Simulation summary

- RuNbO4 (I41md): HSE06 electron effective mass along the lightest direction 0.72 mₑ, maximum electron effective mass m*e,max over all directions 8.3 mₑ, density-of-states mass of conduction electrons 1.5 mₑ, electron effective density of states (Nc) at 300 K 4.6e+19 cm^-3, effective mass (holes) 1.7 mₑ, smallest eigenvalue of the hole effective mass tensor 1.4 mₑ
- Ba2InIrO6 (C2/m): HSE06 electron effective mass along the lightest direction 1.3 mₑ, density-of-states mass of conduction electrons 2.3 mₑ, electron effective density of states (Nc) at 300 K 8.9e+19 cm^-3, effective mass (holes) 8.8 mₑ, smallest eigenvalue of the hole effective mass tensor 7.2 mₑ, largest principal hole effective mass 11 mₑ
- CuHg2GaSe4 (I-4): HSE06+SOC electron effective mass along the lightest direction 0.055 mₑ, maximum electron effective mass m*e,max over all directions 0.057 mₑ, density-of-states mass of conduction electrons 0.049 mₑ, electron effective density of states (Nc) at 300 K 2.7e+17 cm^-3, effective mass (holes) 0.68 mₑ, smallest eigenvalue of the hole effective mass tensor 0.66 mₑ
- NiRh2Se4 (C2/m): HSE06 electron effective mass along the lightest direction 0.18 mₑ, maximum electron effective mass m*e,max over all directions 1.2 mₑ, density-of-states mass of conduction electrons 0.46 mₑ, electron effective density of states (Nc) at 300 K 7.8e+18 cm^-3, effective mass (holes) 0.76 mₑ, smallest eigenvalue of the hole effective mass tensor 0.39 mₑ
- indium(II) selenide (I4/mmm): HSE06+SOC electron effective mass along the lightest direction 0.086 mₑ, maximum electron effective mass m*e,max over all directions 0.87 mₑ, density-of-states mass of conduction electrons 0.69 mₑ, electron effective density of states (Nc) at 300 K 1.4e+19 cm^-3, effective mass (holes) 0.22 mₑ, smallest eigenvalue of the hole effective mass tensor 0.17 mₑ; vs experiment: InSe (phase not stated): electron mass 0.143 m_e; InSe (γ, R3m): hole mass 0.73 m_e (in the basal plane, photoluminescence)
- double perovskite La2ZnRhO6: HSE06 electron effective mass along the lightest direction 1.3 mₑ, maximum electron effective mass m*e,max over all directions 8.5 mₑ, density-of-states mass of conduction electrons 1.7 mₑ, electron effective density of states (Nc) at 300 K 5.4e+19 cm^-3, effective mass (holes) 4.0 mₑ, smallest eigenvalue of the hole effective mass tensor 2.8 mₑ
- MgV8O20 (Pm): HSE06 electron effective mass along the lightest direction 1.2 mₑ, density-of-states mass of conduction electrons 5.4 mₑ, electron effective density of states (Nc) at 300 K 3.1e+20 cm^-3, effective mass (holes) 6.0 mₑ, smallest eigenvalue of the hole effective mass tensor 2.1 mₑ, hole DOS effective mass 4.2 mₑ
- Bi3IrO7 (P-1): HSE06 electron effective mass along the lightest direction 0.17 mₑ, maximum electron effective mass m*e,max over all directions 17 mₑ, density-of-states mass of conduction electrons 1.4 mₑ, electron effective density of states (Nc) at 300 K 4.2e+19 cm^-3, effective mass (holes) 0.80 mₑ, smallest eigenvalue of the hole effective mass tensor 0.43 mₑ